DFT results

1. Gd2Ti2O7 pyrochlore: DFT-r2SCAN magnetic moment 0.00 μB/atom
2. cubic MgHf3N4 (Pm-3m): G₀W₀@r2SCAN G0W0 quasiparticle lifetime of electrons 2 eV above the Fermi level 9.2 fs, inelastic mean free path (IMFP) of 2 eV electrons from G₀W₀ 7.1 nm, inelastic mean free path (IMFP) of 5 eV electrons from G₀W₀ 1.52 nm, inelastic lifetime τ of 2 eV holes in the G0W0 approximation 6.0 fs, G0W0 hole inelastic mean free path at 2 eV 4.9 nm